DFT results

reaction of adsorbed CH3OH with adsorbed Cl to give adsorbed CH3O and adsorbed HCl on Ir(111) pre-covered with 7.8 Cl atoms per nm², surface cell area 1.03 nm²
functional: RPBE//rev-vdW-DF2
remark: the layer rearranges into a higher form than its reference, and a lower one may exist; the barrier may be too high, as the path starts above the reactants' lowest state; the search may have missed a lower arrangement of the layer
barrier height from the separately adsorbed reactants: 1.04 eV
reverse activation energy relative to the separately adsorbed products: 0.53 eV

step in which adsorbed CH2C(O)CHCC(C)CC and adsorbed O react to give adsorbed CHC(O)CHCC(C)CC and adsorbed OH on Ru(10-11)
functional: rev-vdW-DF2
remark: this method missed its lab check
barrier height from the separately adsorbed reactants: 1.22 eV

step in which adsorbed CH3CO and adsorbed O react to give adsorbed CH2CO and adsorbed OH on Mo(110)
functional: rev-vdW-DF2
remark: this method missed its lab check
barrier height from the separately adsorbed reactants: 1.39 eV

the reaction NH* + O* → OH* + N* on Al-terminated γ-TiAl(110)
functional: RPBE//rev-vdW-DF2
barrier height from the separately adsorbed reactants: 1.18 eV

conversion of adsorbed Ti(N(CH3)2)2Cl2 and AlH(CH3)2 species into adsorbed Ti(N(CH3)2)2Cl and AlH(CH3)2Cl species on Al3Ti(110) with Al termination
functional: RPBE//rev-vdW-DF2
remark: the program warned about an electronic state
barrier height from the separately adsorbed reactants: 0.72 eV

reaction Rh(MeCp)(chd)* + O* → Rh(chd)* + cyclo[C(CH3)(O)CHCHCHCH]* on Rh(211), chd: 1,3-cyclohexadiene
functional: r2SCAN+rVV10//rev-vdW-DF2
remark: the same calculation in rev-vdW-DF2 missed its lab check; the barrier may be too low, as DFT didn't follow the whole path; only an estimate, as no saddle converged; the slab's lower magnetic state isn't used
barrier height from the separately adsorbed reactants: 1.23 eV

reaction Co(tmeda)Cl2* + SiH3* → Co(tmeda)Cl* + SiH3Cl* on Si-terminated CoSi2(111), tmeda: tetramethylethylenediamine
functional: r2SCAN+rVV10//rev-vdW-DF2
remark: the same calculation in rev-vdW-DF2 missed its lab check; only an estimate, as no saddle converged; the top lies below the separated reactants or products
barrier height from the separately adsorbed reactants: -0.15 eV

SiH4* + Cl* -> SiH3* + HCl* on Ni/Si-terminated NiSi (111)
functional: r2SCAN+rVV10//rev-vdW-DF2
remark: the same calculation in rev-vdW-DF2 missed its lab check; DFT didn't follow the whole path
barrier height from the separately adsorbed reactants: 1.31 eV